Calculated properties

ordered Hf0.5Zr0.5O2 (Pc, no. 7), Ga-Sc pair (Ga_Hf–Sc_Hf), polar orthorhombic phase, Hf and Zr in alternate (001) planes, charge -1, spin 1/2, about C1 symmetry, nucleus: Hf with 7 O at 2.03 to 2.26 Å, 3.75 Å from the atom with the most spin / HSE06 (remark: this charge is never the stable one; the isotropic part lacks core polarization) / ¹⁷⁷Hf isotropic hyperfine parameter a_iso: -3.35 MHz / axial part (A∥ − A_iso)/2 of the ¹⁷⁷Hf hyperfine tensor: 0.10 MHz
polar orthorhombic HfO2 (Pca21, no. 29), Ti-H pair (Ti_Hf–H_i), charge -2, spin 1/2, about C1 symmetry, nucleus: Hf with 7 O at 2.05 to 2.29 Å, 3.39 Å from the atom with the most spin / r2SCAN on HSE06 geometries (remark: hardly checked against measurements for such a metal; the electron may be partly the host's own; the isotropic part lacks core polarization) / ¹⁷⁷Hf isotropic hyperfine parameter a_iso: 5.49 MHz / axial part (A∥ − A_iso)/2 of the ¹⁷⁷Hf hyperfine tensor: 0.17 MHz